Simulation summary

| crystal | symmetry | case | theory | remark | result |
|---|---|---|---|---|---|
| C18H16Cl2N4Pd | P-1 | at 1 GPa | LDA | doubtful | harmonic mean of the directional hole effective masses 5.989 m_0 |
| CdHgSeTe | Pmm2 | under biaxial strain of +1% in the (010) plane | LAK | - | E_strain 1.373 meV per atom; direction-averaged in-plane stress σ_ip (positive for tension) 0.664 GPa |
| Ti2PtNiGe2 | R3m | - | PBEsol | without LO-TO splitting | highest optical phonon frequency at Γ 295 1/cm |
| Ba3LaAg4 | P4/mmm | - | PET-OMat-S (machine-learned potential) | - | polycrystalline shear modulus in the Voigt-Reuss-Hill approximation 10.42 GPa; Young's modulus (Voigt–Reuss–Hill average) 27.61 GPa; C11 39.47 GPa; C12 20.35 GPa; C13 19.60 GPa; C33 38.51 GPa |